fluorinated MgO(111), with 13.1 bridging F per nm², after replacing 2.2 O per nm² by 2 F each, 0.92 nm² cell by HSE06//r2SCAN+rVV10 (remark: a rebuilt layer, which a real surface needn't reach) => vacuum-level shift ΔE_vac from the unmodified surface, with the slab-interior potential as reference -1.44 eV
bare TiN(100), (2,4-dimethylpentadienyl)(ethylcyclopentadienyl)ruthenium adsorbed on a full inhibitor layer of butylphosphonic acid (bound by BuPO3H2 → PC4H10O3* + ½ H2; 5.6 per nm²), less one molecule per cell,, 1.78 nm² cell by transition-state theory on r2SCAN+rVV10 (remark: not checked against measurements; with estimated vibrations) => log10 of the molecular desorption rate constant in s⁻¹ at 150 °C 12.6